We ran HSE06+D3 on triclinic Au3Sb(NO2)4(NO3)16 (P-1, No. 2) and found that its magnetization M is 0.00 μB/atom.

We ran RPBE on the cubic Pd3Se4 (111) surface (Fd-3m, No. 227) and found that its adsorption energy of atomic oxygen at the GGA-RPBE level is 1.95 eV, its RPBE E_ad(CO) is -0.96 eV and its RPBE adsorption energy difference ΔE_O − ΔE_CO is 2.903 eV.

We ran r2SCAN+rVV10 on the hexagonal KGeP (0001) surface (P6_3mc, No. 186) and found that its γ_surf is 0.60 J/m².

When trigonal BaMg5Sb4 (P-3m1, No. 164) is calculated with r2SCAN+rVV10, the average volume per atom is 29.0 Å³/atom.

When orthorhombic LuIn2 (Cmmm, No. 65) is calculated with r2SCAN meta-GGA, the formation energy is -0.47 eV atom⁻¹.

When tetragonal Cd2SeS (P-4m2, No. 115) is calculated with r2SCAN meta-GGA, the shear modulus is 16 GPa and the elastic modulus (E) is 44 GPa.

When La4AuGe3 (Pmm2) is calculated with r2SCAN meta-GGA (remark: the magnetic order is undecided), the largest atomic magnetic moment is 0.14 μB, the magnetisation μ_0M is 0.03 T and the spin polarization ratio at the Fermi energy (absolute value) is 3 %.

When the orthorhombic Ti2Pd2Pt (100) surface (Cmcm, No. 63) is calculated with r2SCAN+rVV10, the γ_surf is 2.42 J/m².